Computed values

compound & symmetry & case & method & remark & result \\
\hline
V3Sn/InGaAs2(001) & - & - & r2SCAN & - & interfacial energy γ 0.29 J m-2 \\
PdIr2Ca8 & Cm & - & r2SCAN & - & Ir-site Vzz -10.8 ×10²¹ V/m²; η of the EFG at Ir 0.20; magnitude of the Ir quadrupole coupling constant 212 MHz; highest pure quadrupole resonance frequency of iridium 107 MHz \\
In2Se3-tet/PbBi2Te4 bilayer & - & - & r2SCAN+rVV10 with HSE06 band edges & - & Ec(top layer) - Ec(bottom layer) 1.081 eV \\
Pd9TaTi2 & P4/mmm & - & r2SCAN with spin–orbit coupling & - & MCA constant -0.44 MJ/m³; E_MCA -0.25 meV per magnetic atom \\
AlGaFe3 & R-3m & - & r2SCAN with spin–orbit coupling & - & MCA constant 0.41 MJ/m³; E_MCA 0.058 meV per magnetic atom; anisotropy field 0.94 T; magnetic hardness parameter κ 0.65; theoretical maximum energy product 240 kJ/m³ \\
Co3V & P63/mmc & - & B3LYP & - & heat of formation 0.0 eV atom⁻¹ \\
Sr4IrGe & C2/c & - & r2SCAN & - & ρλ product along the least favorable axis 181 ×10⁻¹⁶ Ω m² \\
Cs3ThPu2Se6 & C2/m & - & HSE06 & - & calculated band-gap energy 0.3 eV \\
NbVSn4 & I4/mcm & - & r2SCAN with spin–orbit coupling & - & MCA constant -0.026 MJ/m³; E_MCA -0.011 meV per magnetic atom \\
HgAu2Ba2H6 & C2/m & - & r2SCAN & - & Au-site Vzz 71.2 ×10²¹ V/m²; η of the EFG at Au 0.74 \\
AlRb6Sb3 & P21/m & conduction electrons & HSE06 with spin–orbit coupling & - & maximum S²σ/τ at 600 K 8.8 ×10¹⁰ W/(m K² s) \\
Au8Pt4Y & I4/mmm & - & r2SCAN & - & Pt-site Vzz -15.5 ×10²¹ V/m²; η of the EFG at Pt 0.44 \\
Ca2Mg(PO4)2·2H2O & P-1 & at 600 K & r2SCAN & - & heat-capacity-weighted anharmonic linewidth (% of frequency) 5.5 \\
ordered Cs1.5Rb0.5AuP & Pm & 197Au Mössbauer resonance & r2SCAN+rVV10 & - & ΔEQ(Au) -6.42 mm/s; Au-site Vzz -60.5 ×10²¹ V/m²; η of the EFG at Au 0.04 \\
VMgBiO5 & P21/c & molybdenum at the vanadium position, growth conditions most conducive to defect formation & r2SCAN with HSE06 band edges & further charges may be stable & formation energy in the +1 charge state with the Fermi level at the valence band maximum -2.43 eV; formation energy in the 0 charge state with the Fermi level at the valence band maximum 0.82 eV; formation energy in the -1 charge state with the Fermi level at the valence band maximum 5.27 eV \\
TaP(001)/Ba2Nb5O9(001) stack & - & - & r2SCAN+rVV10 & the work of separation and contact potential missed their lab checks & work per unit area to separate the interface into two free surfaces 0.98 J m-2; shortest interatomic distance across the interface 2.69 angstrom; CPD 1.34 eV \\
Na6IrO8 & P-1 & - & r2SCAN & - & calculated fundamental gap including spin–orbit effects 0.15 eV \\
V2Cr3Mn3O16 & P1 & - & r2SCAN+U shifted to the HSE06 gap & - & α_direct at λ = 589 nm 5.3 per μm \\
MgAgAs-type SnAuHo & - & - & GW (G0W0@HSE06) & 4f levels left out & calculated band-gap energy 0.2 eV \\
Rh2Sr3O9 & R-3c & - & r2SCAN with spin–orbit coupling & - & orbital contribution to the Rh magnetic moment with spins oriented along the c axis 0.001 μB; local orbital moment on Rh for spin quantisation along the a axis 0.010 μB \\
ScYO2Se & P21/m & manganese at the scandium position, growth conditions most conducive to defect formation & r2SCAN with HSE06 band edges & - & formation energy in the +1 charge state with the Fermi level at the valence band maximum 1.35 eV; formation energy in the 0 charge state with the Fermi level at the valence band maximum 1.41 eV \\
Ir2Co3La8 & C2/m & - & r2SCAN & - & Ir-site Vzz 9.21 ×10²¹ V/m²; η of the EFG at Ir 0.79; magnitude of the Ir quadrupole coupling constant 182 MHz; highest pure quadrupole resonance frequency of iridium 99.9 MHz \\
CuLuS2 & P3m1 & valence-band holes & HSE06 with spin–orbit coupling & - & maximum S²σ/τ at 300 K 13 ×10¹⁰ W/(m K² s); maximum S²σ/τ at 600 K 37 ×10¹⁰ W/(m K² s); maximum S²σ/τ at 900 K 66 ×10¹⁰ W/(m K² s) \\
MnLiFrSe2 & I-4m2 & - & r2SCAN with spin–orbit coupling & - & orbital contribution to the Mn magnetic moment with spins oriented along the c axis 0.019 μB; orbital magnetic moment of manganese with spins along [1 −1 0] 0.014 μB \\
Au2Ag3Ge & Imma & 197Au Mössbauer resonance & r2SCAN & - & ΔEQ(Au) -1.38 mm/s; Au-site Vzz -11.4 ×10²¹ V/m²; η of the EFG at Au 0.96 \\
MnWP2 & P63/mmc & - & r2SCAN with spin–orbit coupling & - & E_MCA 1.9 meV per magnetic atom \\
YPd3Au2 & Cmmm & - & r2SCAN & - & Au-site Vzz -12.4 ×10²¹ V/m²; η of the EFG at Au 0.27; magnitude of the Au quadrupole coupling constant 165 MHz; highest pure quadrupole resonance frequency of gold 83.3 MHz \\
ErAu on AlGaN2(10-10) & - & - & r2SCAN & - & interfacial energy γ 0.21 J m-2 \\
PtNiVNb & Pmmm & - & r2SCAN & - & Pt-site Vzz -10.0 ×10²¹ V/m²; η of the EFG at Pt 0.32 \\
RbAtBr2 & R-3m & - & r2SCAN+rVV10 shifted to the HSE06 gap & - & direct absorption edge (α = 10 μm⁻¹) 4.39 eV \\
CsPoF6 & R-3m & - & r2SCAN & - & effective hole mass parallel to the ab plane 31 m₀ \\
Hf5Ba6S16 & I4/mmm & - & HSE06 with spin–orbit coupling & - & intrinsic electrical conductivity divided by the relaxation time at 600 K 2.7e-05 ×10¹⁸ per Ω m s \\